We ran r2SCAN meta-GGA on NaAgO (I4/mmm) and found that its static dielectric constant ε0 is 6.
We ran r²SCAN and r²SCAN+rVV10 on β-K2Te2 and found that its static dielectric constant ε0 is 7.
When BaPt2S3 (P41212) is calculated with r2SCAN meta-GGA, the static dielectric constant ε0 is 16.
When Cu3TaTe3Se (R3m) is calculated with r²SCAN and r²SCAN+rVV10, the static dielectric constant ε0 is 9.
We ran r²SCAN and r²SCAN+rVV10 on C6H4CdN4S2 (P21/m) and found that its static dielectric constant ε0 is 5.
We ran r²SCAN+U and HSE06 on Ca6MoO8 (I4/mmm) and found that its static dielectric constant ε0 is 12.
When RhPO4 (Imma) is calculated with r2SCAN meta-GGA, the static dielectric constant ε0 is 7.
We ran r²SCAN and r²SCAN+rVV10 on Sr2ZnAs2 (Ibam) and found that its static dielectric constant ε0 is 18.
When Rb3AuGe4 (Pmmn) is calculated with r2SCAN meta-GGA, the static dielectric constant ε0 is 12.
When LaZnAl11O19 (P6_3mc) is calculated with r2SCAN meta-GGA, the static dielectric constant ε0 is 12.
We ran r2SCAN meta-GGA on KLaFe(CN)6 (P-31c) and found that its static dielectric constant ε0 is 6.
When olivine-type LiScGeO4 is calculated with r2SCAN meta-GGA, the static dielectric constant ε0 is 13.
We ran r²SCAN+U and HSE06 on FeVO4 (Cmcm) and found that its static dielectric constant ε0 is 14.
When W2OF8 (P1) is calculated with r²SCAN+U+rVV10 and HSE06, the static dielectric constant ε0 is 7.
We ran r2SCAN meta-GGA on Ag4SeS (P4mm) and found that its static dielectric constant ε0 is 12.
We ran r2SCAN meta-GGA on TiP2O7 (Pa-3) and found that its static dielectric constant ε0 is 14.
When Ag3Mg2F7 (I4/mmm) is calculated with r2SCAN meta-GGA, the static dielectric constant ε0 is 16.
We ran r2SCAN meta-GGA on RbGaH2AsO4F3 (C2/c) and found that its static dielectric constant ε0 is 6.
We ran r2SCAN meta-GGA on CsRb2SiF7 (P4/mbm) and found that its static dielectric constant ε0 is 6.
We ran r²SCAN+U and HSE06 on Ca3Cr2Si3O12 (Ia-3d) and found that its static dielectric constant ε0 is 9.
When ScAl2F9 (P-3m1) is calculated with r2SCAN meta-GGA, the static dielectric constant ε0 is 5.
When CaLa3Ti4O12 (Pm) is calculated with PBEsol+U, the static dielectric constant ε0 is 28.
When Ca3Te2S (P-3m1) is calculated with r²SCAN and r²SCAN+rVV10, the static dielectric constant ε0 is 12.
We ran r²SCAN+U and HSE06 on MgNi2O3 (Immm) and found that its static dielectric constant ε0 is 11.